DFT results

r2SCAN+rVV10 gives a shorted capacitor of polar (Pca21) Hf0.5Zr0.5O2 (001) on Ti-ended TiN(111) and under Au(111) (8 cation planes thick, ordered alloy, rock-salt TiN and fcc Au strained to fit the film, abrupt single-domain model, polarization counted from cubic fluorite, polarized away from the top interface, at the interface that the polarization points toward) (remark: not checked against measurements; the film became distorted at an interface; the film reconstructed here) an interfacial Zr–Ti contact density (Zr in the film, Ti in the electrode) of 13.9 per nm², a d_min(Zr_film–Ti_electrode) of 2.92 Å and an average length of interfacial contacts between Zr atoms of the film and Ti atoms of the electrode of 3.39 Å.